Computed values

Formula, Space group, Method, Result
rhombohedral Mn3PtO8, R-3m, r2SCAN+U+rVV10, average Bader volume per Mn atom 6.9 Å^3; average Bader volume per Pt atom 12.6 Å^3; average Bader volume per O atom 12.1 Å^3
hexagonal PtAu3, P-6m2, r2SCAN meta-GGA, DOS at EF with SOC 0.40 per eV per atom